Calculated properties

## α-InCuSe2, (110) face, 6.1 Å thick film
MS2 results
remark: doubtful: it includes the strain energy of another functional's geometry
surface energy: 0.33 J/m2

## c-TiS2, (001) face, 12.0 Å thick film
DFT (PBE) results
work function: 5.79 eV

## Hf2ZrS6 in R-3, sheet, 1 layer
optB86b-vdW results
ionization energy: 6.49 eV

## BaCu2PAs in I4mm
DFT (r2SCAN) results
remark: doubtful: it includes the strain energy of another functional's geometry
formation energy: -0.60 eV/atom

## GeSi2N4 in #9, Si_Ge^0, 28-atom supercell
DFT (PBE) results
mean outward shift of the defect site's first shell of neighbours: -0.092 Å
largest shift of a host atom: 0.097 Å

## 2H-SiC in P63mc, (10-10) surface, 5.3 Å film, hydrogen-capped
r2SCAN+D4 results
ionization energy: 5.25 eV

## ordered Cs0.25K0.75Cl in #221, V_Cl^0 (next to 6 K), 32 atoms per supercell, pure elements as reference
DFT (PBE) results
formation energy: 4.43 eV

## ordered WGe0.5Si1.5 in #10, Sb_Ge, sublattice concentration 1/4
DFT (PBEsol) results
density of states within about 0.4 eV of the Fermi level: 0.191 states/eV per atom

## cubic potassium hexafluorobismuthate(V) (KBiF6) in Ia-3, #206, Rb-on-K substitution, 1 in 4
DFT (PBE) results
substitution energy: -0.04 eV

## Zr3Si3N8 in #146, V_N^0 (next to 3 Si), 28-atom supercell
DFT-LDA results
net spin moment of the cell: 0.923 μB
largest spin moment on one atom: 0.184 μB

## PtZrSi2 in #31, V_Si^0 (next to 4 Pt, 3 Si and 3 Zr), 32 atoms per supercell, pure elements as reference
DFT (PBEsol) results
formation energy: 0.33 eV

## ordered BiOCl0.5Br0.5 in #11, atomically thin sheet, 2-layer slab
PBE+D3(BJ) results
ionization energy: 7.23 eV